Calculated properties

Task: estimate the r²SCAN result for a cadmium dopant on an indium site in c-In2O3 (6-fold O-coordinated In site, mean distance 2.19 Å, total magnetic moment 1 μB for q = 0 and 0 μB for q = -1) (remark: this method missed its lab check).
Answer: (-/0) thermodynamic transition level above the valence band edge 0.57 eV and (-/0) thermodynamic transition level below the conduction band edge 1.10 eV

Task: estimate the DD-r2SCAN result for a nitrogen dopant on an oxygen site neighboring a nitrogen dopant on an oxygen site in zircon-type ZrSiO4 (lowest-energy structure taken separately for each charge) (remark: the pair may not be bound; its two charges lie on unlike sites or axes; not checked against measurements).
Answer: (2-/0) thermodynamic transition level above the valence band edge 4.03 eV, pressure coefficient of ε(0/-2) − E_V 18 meV/GPa and pressure coefficient of the energy separation from the (0/-2) level up to the CBM 9 meV/GPa